First-principles data

| Crystal | Case | Method | Remark | Segregation energy relative to the most stable site in bulk Ru (negative = favourable) [eV] |
|---|---|---|---|---|
| boundary diffusion of C in hcp Ru along the (11-21)[1-100] symmetric tilt boundary | - | r²SCAN | this method missed its lab check | -0.34 |
| B diffusion along the coincidence interface of Ru(0001) with β-Si3N4(0001) | matched at 25:3 surface cells, rotated by 30°, Si3N4 strained by 2.6% and 2.6% | r²SCAN | this method missed its lab check; an idealized interface | -1.85 |
| Al diffusion along the coincidence interface of Ru(0001) with Ta-terminated WC-type TaN(0001) | surface cell ratio 16:13, misorientation 13.9°, ε1 = 2.2% and ε2 = 2.2% in TaN | GGA-PBEsol | the same calculation in r2SCAN missed its lab check; an idealized interface | -0.31 |